Crystal  System  Method  Result
the transition state of the gas-phase ligand exchange Co(CH2CHCH2)(CO)3 + AlH(CH3)2 → CoH(CO)3 + Al(CH2CHCH2)(CH3)2  singlet path  ωB97X-V  breaking cobalt–carbon bond distance 2.06 Å; Mayer bond order of the breaking Co–C bond 0.99; breaking aluminum–hydrogen bond distance 1.63 Å; Mayer bond order of the breaking Al–H bond 0.81; bond-forming Co···H distance 2.39 Å; Mayer's bond order for the nascent cobalt-hydrogen bond 0.09
the gas-phase silylation Co(CH2CHCH2)(CO)3 + SiHCl3 → Co(SiCl3)(CO)3 + CH3CHCH2  -  ωB97X-D3(BJ)  bond length r(Co–C) (reactant 1, reacting bond) 1.99 Å; Co–C Mayer bond order in the first reactant (reacting bond) 1.93; Hirshfeld charge of Co in the first reactant -0.02 e; reacting H-Si bond distance in reactant 2 1.47 Å; MBO(H–Si) for the reacting bond in the second reactant 0.94